Computed values

Ag [Fm-3m, cubic], Ga_Ag at the (111) intrinsic stacking fault
functional: PBEsol on rescaled r²SCAN geometries (VASP)
remark: not checked against measurements
E_seg at the site nearest the fault plane, negative for binding: -0.036 eV

Cu [Fm-3m, cubic], Re replacing Cu at the peak of the γ-surface path for a 1/2[1-10] displacement on (110)
functional: PBEsol on r²SCAN geometries
remark: not checked against measurements
E_seg at the site nearest the fault plane, negative for binding: 0.259 eV
E_seg at the most stable site near the fault, negative for binding: -0.018 eV

Ir [Fm-3m, cubic], Cu_Ir at the (111) intrinsic stacking fault
functional: RPBE on r²SCAN geometries
remark: not checked against measurements
E_seg at the site nearest the fault plane, negative for binding: -0.260 eV

Al [Fm-3m, cubic], vacant Al site at the coherent twin boundary lying on the (111) plane
functional: PBEsol on rescaled r²SCAN geometries (VASP)
remark: not checked against measurements
E_seg at the site nearest the fault plane, negative for binding: 0.051 eV
E_seg at the most stable site near the fault, negative for binding: -0.044 eV